| Formula | Symmetry | System | Theory | ε_⊥ (normal to the (0001) plane) [%] |
|---|---|---|---|---|
| rhombohedral PbSi5N8 | R-3m | (0001) biaxial strain, ε = +1.5% | PBE | -0.557 |